First-principles data

Cu(111)/bcc Ta(110) CSL heterointerface containing Ti, most stable site, one solute atom per 0.78 nm², matched at 14:10 surface cells, rotated by 10.2°, Ta strained by 3.1% and -2.7% by r2SCAN (remark: an idealized interface, with no sites tried inside the Ta) → distance from the Ti solute to the nearest Cu atom 2.54 angstrom, distance from the Ti solute to the nearest Ta atom 2.66 angstrom, net atomic charge of the Ti solute (Bader) 1.26 e, Hirshfeld magnetic moment of the Ti solute 0.00 μB, Voronoi atomic volume of segregated Ti 13.8 Å^3